r²SCAN run on ZnB₄O₇ (zinc tetraborate) (Cmcm, No. 63) finished: density = 4.04 g/cm^3, decomposition energy (negative if stable) = 28 meV atom⁻¹, cohesive energy (E_coh) = 6.22 eV per atom
HSE06 run on Mg6SiO8 (Fm-3m) finished: formation energy per atom = -2.82 eV per atom
r²SCAN+U run on RbK2GdV2O8 (P-3m1), (0001) surface finished: ionisation energy = 6.20 eV
AMSET without the carriers' screening of phonons (r²SCAN's bands fitted to HSE06's, with spin-orbit coupling) run on ZnBeSe₂ (I4̄2d, No. 122) finished: electron mobility at 900 K (AMSET) = 26 cm²/(V s), AMSET power factor at 900 K and optimal electron doping = 21.9 μW/(cm K²), n-type Seebeck coefficient S (10¹⁹ cm⁻³, 900 K, AMSET) = -397 μV/K, peak n-type ZT at 900 K with an assumed lattice thermal conductivity = 0.87, electron mobility μ_e at 900 K along the second-highest-mobility axis (AMSET) = 30 cm²/(V s), Fröhlich scattering rate for electrons in the pristine material at 900 K = 159.0 per ps
GGA-PBEsol run on LaHg₂Bi (P4/mmm, No. 123) finished: formation energy per atom = -0.59 eV per atom
r²SCAN+rVV10, from the Fermi surface run on rock-salt HfC (Fm-3m) finished: average plasma frequency = 3.75 eV
Boltzmann equation in the hybrid HSE06 run on CoAs₂O₆ (P3̄1m, No. 162) (remark: without scattering by spins) finished: max-to-min anisotropy ratio of the phonon thermal conductivity at room temperature from HSE06 BTE calculations = 2.20, lattice thermal conductivity along the least conductive direction at room temperature (BTE, HSE06) = 10.69 W/(m K), orientationally averaged κ_ph at room temperature from the BTE with HSE06 force constants = 19.22 W/(m K), isotropically averaged κ_ph for 50 nm grains at room temperature at the HSE06 level = 9.7 W/(m K)
HSE06 run on MgHgSi₂P₄ (I4̄, No. 82) finished: computed band-gap energy = 2.19 eV
HSE06 run on Cu₂SiSeS₂ (Imm2, No. 44) finished: computed band-gap energy = 1.31 eV
r²SCAN run on ThCr2Si2-type SrPd2Sb2 (I4/mmm), (103) surface finished: electron work function = 3.87 eV
r²SCAN+U run on Li₃Co₂GaO₆ (C2/m, No. 12) finished: shear modulus μ = 98 GPa, modulus of elasticity in tension = 242 GPa
r²SCAN run on CaRhCu (Imma, No. 74) finished: shear modulus μ = 43 GPa, modulus of elasticity in tension = 113 GPa
r²SCAN run on Ni₂CuSi₄ (R3̄m, No. 166) finished: formation energy per atom = -0.05 eV per atom
r²SCAN run on scheelite hafnium germanate finished: ion-clamped dielectric constant = 4.34, min. optical phonon freq. (Γ point) = 144 cm⁻¹, highest optical phonon frequency for q → 0 including the nonanalytic term = 830 cm⁻¹, mean polar phonon frequency = 250 cm⁻¹
r²SCAN run on NbRhSb (F4̄3m, No. 216) finished: TDDFT absorption depth at 30.4 nm = 9.9 nm, TDDFT absorption depth at 58.4 nm = 14.1 nm, TDDFT reflectance at 30.4 nm = 1.71 %, TDDFT reflectance at 58.4 nm = 10.06 %
r²SCAN+rVV10 run on Na2In2GeSe6 (Cc) finished: formation energy per atom = -0.82 eV per atom